With HSE06, we obtain for FGeSe (#12) a calculated electronic band gap of 2.5 eV.
Calculations on KF·2H2O (Pmc21) with r²SCAN+rVV10 yield an avg. Bader vol. (K) of 20.4 Å^3, an avg. Bader vol. (O) of 21.4 Å^3, an avg. Bader vol. (H) of 1.8 Å^3 and an avg. Bader vol. (F) of 16.3 Å^3.
Calculations on NbNi2Ru (P4/mmm) with r2SCAN yield a ΔE_f of -0.3 eV atom⁻¹.
Calculations on Sr2Ni3CuSi2 (P3m1) with r2SCAN (remark: metallic, and in good metals electrons carry most of the heat) yield a Wiedemann–Franz electronic thermal conductivity at room temperature of 68 W/mK, a K/μ of 2.10, a speed of sound (longitudinal) of 5.07 km/s, a shear sound velocity of 2.74 km/s, a v_m of 3.06 km/s, a θ_Debye of 344 K and a glass limit of κ_lat of 0.84 W/mK.
Calculations on S5SbSe (#1) with r²SCAN+rVV10 yield an average Sb Bader charge of 1.15 e, an average Se Bader charge of 0.25 e and an average S Bader charge of -0.28 e.
With HSE06, we obtain for AsNiO6Rh (#163) a calculated lowest direct bandgap of 0.30 eV.
With r2SCAN, we obtain for Mg3Pd12Cu (P4/mmm) a ⟨ε_2^inter⟩ (800–2500 nm) of 38.
With r²SCAN+U, we obtain for MnO9P3Tl (#62) a calculated electronic band gap of 4.3 eV.